DFT results

Al₃TaTi₂ (P2/m) by AM05 -> cell volume per atom 16 Å³ per atom
CoCr₂ (Fd3̄m) by GGA-PBEsol -> calculated bandgap energy 0.0 eV
As₂CaZn₂ (P3̄m1), biaxial ε∥ = -3%, (0001) plane by DFT-LDA (remark: doubtful) -> electron effective mass m* 0.30 m_0
AuGaHgY (F4̄3m) by r²SCAN -> electronic density of states near the Fermi level (within about 0.2 eV) 0.364 states/eV per atom
NiTi₂W (P4/mmm) by OFR2 -> electronic density of states near the Fermi level (within about 0.2 eV) 0.900 states/eV per atom, Fermi velocity averaged over the Fermi surface 3.374 10⁵ m/s
I₆RuZr (P31m) by rVV10 -> formation energy -1.0 eV atom⁻¹
ordered Cs₁.₅K₀.₅PtH₂ (P4̄m2) by WC (remark: without LO-TO splitting) -> highest Γ-point phonon frequency 2019 cm⁻¹
AlRu₃Ti₂ (Cmmm) by HSE -> calculated bandgap energy 0.0 eV
Mg2TiSn (P4/mmm) by rSCAN -> electronic density of states near the Fermi level (within about 0.2 eV) 0.557 states/eV per atom, Fermi velocity averaged over the Fermi surface 3.984 10⁵ m/s
Ag₂NiPd₂ (P2/m) by GGA-PBEsol -> Pd–neighbour distance averaged over the 12 closest atoms 2.759 angstrom, Ag–neighbour distance averaged over the 12 closest atoms 2.761 angstrom
cubic perovskite HfO₃Sn by rSCAN -> calculated bandgap energy 2.1 eV
TaVNi6 (Cmmm), +2% uniaxial strain along [100] by DFT-LDA -> electronic density of states near the Fermi level (within about 0.2 eV) 0.566 states/eV per atom
AlV₂ (I4/mmm) by r²SCAN -> a 3.110 angstrom, c 8.699 angstrom, mass density 5.088 g cm⁻³, average nearest-neighbor distance 2.563 angstrom
CrP₂ (P6̄m2) by WC -> VRH shear modulus G 79.58 GPa, polycrystalline Young's modulus (Hill) 202.3 GPa, single-crystal elastic constant C11 188.5 GPa, single-crystal elastic constant C12 90.64 GPa, single-crystal elastic constant C13 97.21 GPa, single-crystal elastic constant C33 486.6 GPa
Rh₂YZn₃ (P6/mmm) by GGA-PBEsol -> single-crystal elastic constant C33 257.1 GPa, single-crystal elastic constant C44 61.49 GPa, polarization-averaged intraband plasma energy 4.770 eV, unscreened plasma energy in the basal plane 4.216 eV, Drude plasma energy ħω_p along the c axis 5.720 eV, directionally averaged resistivity–mean free path product 12.07 10⁻¹⁶ Ω m²
2H-Te₂W, biaxial ε∥ = +0.8%, (0001) plane by CAM-B3LYP -> calculated direct band gap 3.705 eV
AlAs₃Ga₂ (P3m1) by r²SCAN0 -> calculated bandgap energy 2.5 eV
Hf2SSe3 (P-3m1) by rVV10 (remark: without LO-TO splitting) -> highest Γ-point phonon frequency 276 cm⁻¹
ordered Mg₀.₂₅Hg₀.₅Zn₀.₂₅Te (P3m1), under +1.12% shear between [112̄0] and [0001] by evGW0@r²SCAN -> calculated direct band gap 0.887 eV
ordered Ga₀.₄In₀.₆As₀.₆Sb₀.₄ (Imm2) by vdW-DF3-opt1 -> calculated bandgap energy 0.0 eV
ZrAgCu (P-6m2) by RPA@r²SCAN -> formation energy -0.1 eV atom⁻¹
ordered In₀.₃₇₅Ga₀.₆₂₅Sb (I4̄m2) by HSE -> formation energy -0.2 eV atom⁻¹
ZrSi2-type Ge₂Hf, -4.5% biaxial (010) strain at constant perpendicular cell length by r²SCAN -> frequency of the lowest Γ-point optical mode (negative values denote imaginary frequencies) 91.43 cm⁻¹
SnV (P2₁3) by HSE (remark: doubtful: it includes the strain energy of another functional's geometry) -> relative total energy (P6/mmm phase taken as zero) 252.6 meV atom⁻¹